Calculated properties

At the optB88-vdW//rev-vdW-DF2 level, the reaction ZnCl* → Zn* + Cl* on Rh(111) (remark: the same calculation in rev-vdW-DF2 missed its lab check) shows an E$_a$ from the adsorbed reactant of 0.20 eV.

At the rev-vdW-DF2 level, CH$_3$C* → CH$_3$* + C* on Mo(111) (remark: this method missed its lab check) shows an E$_a$ from the adsorbed reactant of 1.05 eV.

According to optB88-vdW//rev-vdW-DF2, the dissociation of adsorbed CH$_2$OH into adsorbed HCHO and H on Ru(10$\bar{1}$1) (remark: the same calculation in rev-vdW-DF2 missed its lab check) has an E$_a$ from the adsorbed reactant of 0.65 eV.